Simulation summary

crystal, space group, method, electron effective mass [m_e]
Lu4ZrTi3O14, R-3m, OFR2, 0.88